{"compound": "As2FeAlSe6", "space_group": "R3m", "method": "LDA", "electronic DOS in a window of about ±0.2 eV centered on the Fermi energy [states/eV per atom]": 0.589, "DOS spin polarization near EF [%]": -39.11, "largest local magnetic moment (spin contribution) [μ_B]": 2.150}
{"compound": "Cu2CdSnO4", "space_group": "P4mm", "method": "r2SCAN", "electronic DOS in a window of about ±0.2 eV centered on the Fermi energy [states/eV per atom]": 0.282, "DOS spin polarization near EF [%]": -18.07}
{"compound": "SnCd2Se2Te", "space_group": "P3m1", "method": "PET-OMat-S (machine-learned potential)", "remark": "doubtful: it includes the strain energy of another functional's geometry", "formation enthalpy [eV/atom]": -0.39}
{"compound": "In4AlP2Sb3", "space_group": "Imm2", "system": "under biaxial strain of +1% in the (001) plane", "method": "PBEsol", "mean atomic volume [Å3/atom]": 29.8}
{"compound": "ordered CoGe0.25Si0.75", "space_group": "R3", "method": "LDA", "formation enthalpy [eV/atom]": -0.63}
{"compound": "Al2In2NAs2Sb", "space_group": "Pmm2", "method": "PBE+D4", "mean atomic volume [Å3/atom]": 22.9}
{"compound": "BaSnZrTiO6", "space_group": "F-43m", "method": "PBEsol+U", "mean atomic volume [Å3/atom]": 13.4}
{"compound": "MgZn3O4", "space_group": "Amm2", "system": "+0.75% uniaxial strain along [001]", "method": "CHGNet 0.3.0 (machine-learned potential)", "mean atomic volume [Å3/atom]": 12.9}
{"compound": "RuCo3PdSi10", "space_group": "Imm2", "method": "r2SCAN", "electronic DOS in a window of about ±0.4 eV centered on the Fermi energy [states/eV per atom]": 0.346}
{"compound": "SrTiNi2Zn", "space_group": "Amm2", "system": "+2% (001) biaxial strain, out-of-plane dimension fixed", "method": "optB86b-vdW", "calculated bandgap energy [eV]": 0.00}
{"compound": "Pd5PtSn2", "space_group": "Pmm2", "system": "2.5 GPa", "method": "PBE", "N(EF) [states/eV per atom]": 0.401}
{"compound": "Mn3Fe3Ni4", "space_group": "P4/mmm", "system": "under uniaxial strain of +1.2% in the [110] direction", "method": "PBEsol", "remark": "doubtful", "net magnetic moment μ [μB per atom]": 0.96}